First-principles data

- gas-phase dissociative ionization e⁻ + SiH3(tBu) → SiH2(tBu)⁺ + H + 2 e⁻: ωB97M-V//ωB97X-D3(BJ) (remark: not checked against measurements) thermodynamic energy threshold E_thr at 0 K 10.70 eV
- gas-phase dissociative attachment (e + As(SiH3)3 → SiH3⁻ + As(SiH3)2): r2SCAN-D4//ωB97X-D3(BJ) (remark: not checked against measurements) thermodynamic energy threshold E_thr at 0 K 1.44 eV
- IrO(g) + e⁻ → Ir(g) + O⁻(g): PBE0-D3(BJ)//ωB97X-D3(BJ) (remark: not checked against measurements; includes a large, rough spin-orbit shift; a ground state's spin is unsure) thermodynamic energy threshold E_thr at 0 K 3.20 eV
- process GeHBr2(g) + e⁻ → GeHBr(g) + Br⁺(g) + 2e⁻: r2SCAN-D4//ωB97X-D3(BJ) (remark: not checked against measurements) thermodynamic energy threshold E_thr at 0 K 14.09 eV
- electron-attachment-induced fragmentation of vapor-phase ReO3H into ReO3⁻ and neutral H: B2GP-PLYP-D3(BJ)//ωB97X-D3(BJ) (remark: not checked against measurements) thermodynamic energy threshold E_thr at 0 K 0.10 eV
- gas-phase dissociative ionization e⁻ + ZrCl3(Me-amd) → ZrCl2(Me-amd)⁺ + Cl + 2 e⁻, Me-amd: N,N'-dimethylacetamidinato: r2SCAN-D4//ωB97X-D3(BJ) (remark: not checked against measurements) thermodynamic energy threshold E_thr at 0 K 10.60 eV
- the gas-phase dissociative ionization e⁻ + CH2FCHF2 → CHF2CH2⁺ (rearranged) + F + 2 e⁻, parent molecule: 1,1,2-trifluoroethane: ωB97M-V//ωB97X-D3(BJ) thermodynamic energy threshold E_thr at 0 K 12.21 eV
- the gas-phase ion-pair formation e⁻ + Ru(Me-amd)2(CO) → Ru(Me-amd)2⁻ + CO⁺ + e⁻, Me-amd: N,N'-dimethylacetamidinato: PBE0-D3(BJ)//ωB97X-D3(BJ) (remark: not checked against measurements; the double hybrid and the other functionals disagree) thermodynamic energy threshold E_thr at 0 K 15.62 eV